Simulation summary

HSE06 predicts that magnesium tungsten nitride (Mg3WN4) (space group I-42m) has a computed band gap of 4.12 eV.

PBEsol gives scandium zirconium arsenide (ScZr2As) (space group Cmcm) a computed band gap of 0.00 eV.

HSE06 predicts that C14H24N2NiO15P4 (space group C2/c) ((001) in-plane biaxial strain of +2%) has a computed band gap of 4.03 eV.

HLE17 gives the Nb-Mo compound NbMo6 (space group R-3m) a computed band gap of 0.00 eV.